{"compound": "Al2Rh", "space_group": "P-62m, hexagonal", "system": "Pd-on-Rh substitution (site 1 of 2), 5.56% Pd", "method": "DFT-r2SCAN", "near-Fermi-level density of states (DOS, window half-width ≈ 0.4 eV) [states/eV per atom]": 0.280}
{"compound": "TaNbMo2", "space_group": "P4/mmm", "system": "W substituting for Ta, 1 in 8", "method": "DFT-PBEsol", "near-Fermi-level density of states (DOS, window half-width ≈ 0.4 eV) [states/eV per atom]": 0.637}